crystal & symmetry & system & method & remark & result \\
\hline
oxygen vacancy with 2 incorporated hydrogen atoms near the interface of amorphous La$_{2}$O$_{3}$ on amorphous SiO$_{2}$ & - & z = 1.6 Å into amorphous SiO$_{2}$, with z = 0 at interface 1 & r²SCAN & one site in one model; not checked against measurements & binding energy (positive if bound) relative to 2 separate atoms of interstitial H 3.5 Å into the amorphous SiO$_{2}$, Fermi level at the CBM of amorphous La$_{2}$O$_{3}$ 0.01 eV \\
amorphous SiO2 with 4.1 OH per nm² & - & band of the O-H stretch of hydrogen-bonded OH bonded to Si (one mode per cell) at the reacting site before the step O-H* + (O)2MoCl3* → (O)3MoCl2* + HCl (earlier: MoCl5 binds at O-H and loses Cl as HCl, then the grafted group loses Cl as HCl to another O-H), 1.5 nm² cell & PBEsol & one small patch, and a learned potential made the glass & average length of the stretching bonds 0.990 Å \\
elementary step Si$_{3}$H$_{8}$* → SiH$_{3}$SiH$_{2}$SiH$_{2}$* + H* on CoSi(100) (Co/Si termination, CO precoverage 3.4 nm⁻²) & - & 1.17 nm² of surface per periodic cell & harmonic transition-state theory on optB88-vdW//rev-vdW-DF2 & the same calculation in rev-vdW-DF2 missed its lab check on clean surfaces' barriers & log10 of the probability of reaction per impinging gas molecule at 300 °C, provided the layer does not block it 0.0 \\
cubic ZrC & Fm$\bar{3}$m, #225 & interstitial F, lowest-energy site, F referenced to HF with H$_{2}$ as by-product & PBEsol on rescaled r2SCAN geometries & not checked against measurements & energy of solution ΔE$_{sol}$ (ZPE not included) 2.15 eV; zero-point-corrected dissolution energy (zero-point term from r²SCAN) 2.09 eV \\